According to AMSET (r²SCAN's bands fitted to HSE06's, with spin-orbit coupling), ClIZn (space group P4₂/nmc, #137) (temperature: 300, bands: hse06, carriers: holes, doping: 19) has a thermoelectric power from AMSET for 10¹⁹ holes/cm³ at 300 K of 498 uV/K. At the AMSET (r²SCAN's bands fitted to HSE06's, with spin-orbit coupling) level, cubic Li₂S shows a thermoelectric power from AMSET for 10¹⁹ holes/cm³ at 300 K of 391 uV/K, a p-type conductivity at p = 10¹⁹ cm⁻³ and 300 K (AMSET) of 18 S/cm, an AMSET-calculated p-type mobility at 300 K along the axis with the second-highest mobility of 15 cm² V⁻¹ s⁻¹, an inverse hole lifetime due to polar phonons in the impurity-free crystal at 300 K of 81.6 per ps and a ratio of POP to total scattering rate for holes in the pristine crystal at T = 300 K of 84 %. At the AMSET (r²SCAN's bands fitted to HSE06's, with spin-orbit coupling) level, wurtzite BeO (space group P6₃mc, #186) (temperature: 300, bands: hse06, carriers: holes, doping: 19) shows a thermoelectric power from AMSET for 10¹⁹ holes/cm³ at 300 K of 447 uV/K. According to AMSET in r²SCAN with spin-orbit coupling, AgTe₂Tm (space group P3̄m1, #164) has a thermoelectric power from AMSET for 10¹⁹ holes/cm³ at 300 K of 140 uV/K. At the AMSET (r²SCAN's bands fitted to HSE06's, with spin-orbit coupling) level, KN₂Ta (space group I4̄2d, #122) (temperature: 300, bands: hse06, carriers: holes, doping: 19) shows a thermoelectric power from AMSET for 10¹⁹ holes/cm³ at 300 K of 313 uV/K, a maximum p-type power factor at 300 K from AMSET of 9.1 μW/(cm K²) and a p-type zT_max at 300 K for an assumed κ_lat of 0.22. At the AMSET without the carriers' screening of phonons (r²SCAN's bands fitted to HSE06's, with spin-orbit coupling) level, orthorhombic P₂Si (space group Pbam, #55) (temperature: 300, bands: hse06, carriers: holes, doping: 19) shows a thermoelectric power from AMSET for 10¹⁹ holes/cm³ at 300 K of 368 uV/K. According to AMSET in r²SCAN with spin-orbit coupling, LiSbTe₂ (space group R3̄m, #166) (temperature: 300, carriers: holes, doping: 19) has a thermoelectric power from AMSET for 10¹⁹ holes/cm³ at 300 K of 314 uV/K. According to AMSET (r²SCAN's bands fitted to HSE06's, with spin-orbit coupling), beta-TeO2 (space group Pbca) (temperature: 300, bands: hse06, carriers: holes, doping: 19) has a thermoelectric power from AMSET for 10¹⁹ holes/cm³ at 300 K of 278 uV/K. According to AMSET (r²SCAN's bands fitted to HSE06's, with spin-orbit coupling), Cl₄Nb (space group C2/m, #12) has a thermoelectric power from AMSET for 10¹⁹ holes/cm³ at 300 K of 590 uV/K and an inverse hole lifetime due to polar phonons in the impurity-free crystal at 300 K of 154.2 per ps. According to AMSET in r²SCAN with spin-orbit coupling, BeGeMgSe₄ (space group I4̄, #82) (temperature: 300, carriers: holes, doping: 19) has a thermoelectric power from AMSET for 10¹⁹ holes/cm³ at 300 K of 292 uV/K. At the AMSET (r²SCAN's bands fitted to HSE06's, with spin-orbit coupling) level, ordered Mg₀.₅Hg₀.₅O (space group R3̄m, #166) (temperature: 300, bands: hse06, carriers: holes, doping: 19) shows a thermoelectric power from AMSET for 10¹⁹ holes/cm³ at 300 K of 383 uV/K. At the AMSET in r²SCAN with spin-orbit coupling level, Au2S (space group Pn-3m) (temperature: 300, carriers: holes, doping: 19) shows a thermoelectric power from AMSET for 10¹⁹ holes/cm³ at 300 K of 237 uV/K. At the AMSET in r²SCAN with spin-orbit coupling level, BeCdGeSe₄ (space group I4̄, #82) (temperature: 300, carriers: holes, doping: 19) shows a thermoelectric power from AMSET for 10¹⁹ holes/cm³ at 300 K of 358 uV/K. According to AMSET in r²SCAN with spin-orbit coupling, MgBe2N2 (space group P-3m1) (temperature: 300, carriers: holes, doping: 19) has a thermoelectric power from AMSET for 10¹⁹ holes/cm³ at 300 K of 375 uV/K. According to AMSET (r²SCAN's bands fitted to HSE06's, with spin-orbit coupling), CuRb₂S₄Ta (space group Fddd, #70) (temperature: 300, bands: hse06, carriers: holes, doping: 19) has a thermoelectric power from AMSET for 10¹⁹ holes/cm³ at 300 K of 417 uV/K. At the AMSET (r²SCAN's bands fitted to HSE06's, with spin-orbit coupling) level, BeClI (space group P4₂/nmc, #137) (temperature: 300, bands: hse06, carriers: holes, doping: 19) shows a thermoelectric power from AMSET for 10¹⁹ holes/cm³ at 300 K of 436 uV/K. According to AMSET in r²SCAN with spin-orbit coupling, Br₆CaHf (space group P3̄1m, #162) has a thermoelectric power from AMSET for 10¹⁹ holes/cm³ at 300 K of 404 uV/K. According to AMSET (r²SCAN's bands fitted to HSE06's, with spin-orbit coupling), Pb3Zr2TiO9 (space group P3m1) has a thermoelectric power from AMSET for 10¹⁹ holes/cm³ at 300 K of 326 uV/K, an inverse hole lifetime due to polar phonons in the impurity-free crystal at 300 K of 73.5 per ps and a ratio of POP to total scattering rate for holes in the pristine crystal at T = 300 K of 61 %. At the AMSET in r²SCAN with spin-orbit coupling level, ordered Ba₀.₅Sr₀.₅O (space group Pmmn, #59) (temperature: 300, carriers: holes, doping: 19) shows a thermoelectric power from AMSET for 10¹⁹ holes/cm³ at 300 K of 407 uV/K. At the AMSET (r²SCAN's bands fitted to HSE06's, with spin-orbit coupling) level, Al₂MgSe₄ (space group R3̄m, #166) shows a thermoelectric power from AMSET for 10¹⁹ holes/cm³ at 300 K of 301 uV/K and an inverse hole lifetime due to polar phonons in the impurity-free crystal at 300 K of 55.3 per ps. At the AMSET (r²SCAN's bands fitted to HSE06's, with spin-orbit coupling) level, ordered ZnTe₀.₂Se₀.₈ (space group I4̄m2, #119) (temperature: 300, bands: hse06, carriers: holes, doping: 19) shows a thermoelectric power from AMSET for 10¹⁹ holes/cm³ at 300 K of 218 uV/K. At the AMSET (r²SCAN's bands fitted to HSE06's, with spin-orbit coupling) level, InO₆TaTi (space group Pc, #7) (temperature: 300, bands: hse06, carriers: holes, doping: 19) shows a thermoelectric power from AMSET for 10¹⁹ holes/cm³ at 300 K of 331 uV/K, a maximum p-type power factor at 300 K from AMSET of 5.6 μW/(cm K²) and a p-type zT_max at 300 K for an assumed κ_lat of 0.14.